DFT results

tetragonal TbNi2B2C (space group I4/mmm, #139)
functional: PBEsol+SOC
density of states within about 0.2 eV of the Fermi level: 1.467 states/eV per atom
largest spin moment on one atom: 5.718 μB
largest orbital moment on one atom, in size: 1.495 μB

D019 Ti3Sn(10-10) surface, 15.2 Å thin film
functional: BEEF-vdW
work function: 4.41 eV

Al6PAsSb4 (space group P1), Pb substituting for Al (site 6 of 6), 1 in 24
functional: DFT-r2SCAN
remark: doubtful
substitution energy: 1.65 eV

monoclinic Y4ScAlO9 (space group P2_1/c, #14)
functional: DFT-PBEsol
bulk modulus: 124 GPa